Computed values

r2SCAN run on TiZrNbN2 (R3m) finished: ρ = 6.810 g/cm3, mean NN distance = 2.181 Å, unit cell dimension a = 3.116 Å, c-axis lattice parameter = 22.61 Å, mean bond length between the Ti site and its 3 nearest neighbours = 2.131 Å
HSE06 run on Li2HgSiSe3Te (P1), P1 order with 50% unlike pairs (remark: doubtful: it includes the strain energy of another functional's geometry) finished: ΔE vs. Cm order = 6.457 meV per atom
optB88-vdW run on W3SSe5 (Cm) (remark: doubtful) finished: CBM effective mass = 0.57 m0
GAM run on Ir2Pt5Ge3Si5 (R3m) finished: electronic DOS in a window of about ±0.4 eV centered on the Fermi energy = 0.521 states/eV per atom